Simulation summary

We ran AM05 on Mn2Fe3Co5 in P4/mmm and found that its net magnetic moment is 0.84 μB per atom.

When tetragonal NaMnAsO$_4$ in I$\bar{4}$ (parallel spin configuration) is calculated with DD-RSH-CAM, the net magnetic moment is 0.71 μB per atom.

We ran PBEsol+SOC on tetragonal BaLuCuFeO$_5$ in P4mm (+1.5% strain applied along the [110] axis) (remark: not the ground state) and found that its net magnetic moment is 0.51 μB per atom.

When rhombohedral V$_2$Fe$_2$Co$_3$ in R3m (using the Mn$_2$Fe$_2$Co$_3$ cell parameters) is calculated with PBEsol, the net magnetic moment is 0.92 μB per atom.

We ran r2SCAN+rVV10 on hexagonal VTe$_2$ in P6$_3$mc (at 2 GPa) (remark: doubtful) and found that its net magnetic moment is 0.42 μB per atom.

We ran r²SCAN on cubic CoPt$_7$ in Fm$\bar{3}$m (FM) (remark: doubtful) and found that its net magnetic moment is 0.55 μB per atom.

When monoclinic CrMoFe$_2$As$_4$ in Pm is calculated with LDA, the net magnetic moment is 0.71 μB per atom.

We ran HSE06 on BaMgMnO4 in I4mm and found that its net magnetic moment is 0.00 μB per atom.